First-principles data

| crystal | space group | theory | result |
|---|---|---|---|
| olivine LiInGeO4 | - | DFT-r2SCAN | heat of formation -1.98 eV/atom |
| trigonal Ca2PdIn6 | P-3m1, no. 164 | DFT-r2SCAN | mean Bader effective charge Q_B of Ca 1.36 e; mean Bader effective charge Q_B of Pd -0.90 e; mean Bader effective charge Q_B of In -0.30 e |
| tetragonal NaLa5S8 | I-4, no. 82 | DFT-r2SCAN | electron effective mass in the ab plane 0.73 m0; electron mass parallel to the c-axis 1.2 m0 |
| K3Cu2NiF9 | P-3m1 | r²SCAN+U | site-projected magnetic moment of Cu 0.75 Bohr magnetons; site-projected magnetic moment of Ni -1.71 Bohr magnetons |
| Rb2PbCr2O8 | R-3m | r²SCAN + spin-orbit coupling | hole-band spin splitting 0.00 meV; valence-band spin-splitting constant 0.00 eV Å; spin-splitting energy ΔE (CB) 0.00 meV; conduction-band spin-splitting constant α 0.00 eV Å |
| YbHCl | P4/nmm | r²SCAN + spin-orbit coupling | hole-band spin splitting 0.00 meV; valence-band spin-splitting constant 0.00 eV Å; spin-splitting energy ΔE (CB) 0.00 meV; conduction-band spin-splitting constant α 0.00 eV Å |
| monoclinic Mn2HfF8 | C2/m, no. 12 | r²SCAN+U | b-axis hole mass m_h,b 38 m0; hole effective mass along a direction 7° from [10−1] 41 m0 |
| Rb2Zn3S4 | Ibam | DFT-r2SCAN | linear pressure coefficient of E_g 106 meV/GPa; theoretical slope of E_g versus the natural logarithm of volume -3.42 eV; theoretical V(∂E_g^dir/∂V) -3.42 eV; bulk modulus 32.4 GPa |
| orthorhombic TlMnCl3 (thallium manganese chloride) | Pnma, no. 62 | DFT-HSE06 | theoretical direct band gap 4.06 eV; theoretical E_g (with SOC) 3.44 eV |
| Pb3In2Cl8 | C2/m | r²SCAN+rVV10 | mean atomic volume 34.1 Å3/atom |
| tetragonal Sr4AlBi4 | P4_2/nmc, no. 137 | r²SCAN+rVV10 | ρλ along the worst axis 55.6 ×10⁻¹⁶ Ω m² |
| trigonal NaInNpCl6 | P-31c, no. 163 | r²SCAN+rVV10 | minimum neptunium–chlorine bond distance d_min 2.62 Å; minimum sodium–chlorine bond distance d_min 2.77 Å; minimum indium–chlorine bond distance d_min 3.10 Å |
| orthorhombic Sr2CuZrS5 | Cmc2_1, no. 36 | DFT-r2SCAN | shear elastic modulus 27.5 GPa; modulus of elasticity in tension 70.5 GPa; Poisson ratio (ν) 0.28; ρ 4.05 g/cm3; bulk modulus 52.9 GPa; universal elastic anisotropy index 0.51 |
| Pt3Bi2Se2 | I213 | DFT-r2SCAN | optical dielectric constant (real part, 633 nm) 3.3; ε_2 at 633 nm 18 |
| cubic CrAl3 | Pm-3m, no. 221 | DFT-r2SCAN | minimum chromium–aluminum bond distance d_min 2.75 Å |
| monoclinic CsSbBr4 | P2_1/c, no. 14 | r²SCAN+rVV10 | occupied Br 4p band center relative to the valence band maximum -1.97 eV |
| Na6Sr3P4S16 | R3m | DFT-r2SCAN | ab-plane hole mass 14 m0; m_h* (∥ c) 0.65 m0 |
| rhombohedral BaCo(AsO4)2 | R-3, no. 148 | r²SCAN + spin-orbit coupling | MAE per unit volume 0.0089 MJ/m³; E_MCA 0.0087 meV per magnetic atom |
| orthorhombic ScTi2P | Cmcm, no. 63 | DFT-r2SCAN | heat of formation -0.88 eV/atom |
| pyrochlore Gd2Mn2O7 | - | r²SCAN+U | Mn quadrupolar coupling constant C_Q (absolute value) 18.1 MHz; maximum manganese nuclear quadrupole resonance (NQR) frequency 5.44 MHz |
| monoclinic FeNi4Al | C2/m, no. 12 | DFT-r2SCAN | mean atomic volume 11.1 Å3/atom |
| Rb2Cr4O13 | P21/c | DFT-r2SCAN | m_h* (∥ c) 27 m0 |
| rhombohedral Na2PbGeCl6 | R3, no. 146 | r²SCAN+rVV10 shifted to the HSE06 gap | long-wavelength index of refraction 1.90; electronic contribution to the dielectric constant 3.60; real refractive index (589 nm) 1.96; long-wavelength birefringence 0.006; birefringence at 589 nm 0.008; reciprocal dispersive power 20 |
| triclinic Ca(H2SO4)2(HSO4)2 | P-1, no. 2 | r²SCAN+rVV10 | CBM effective mass 0.57 m0 |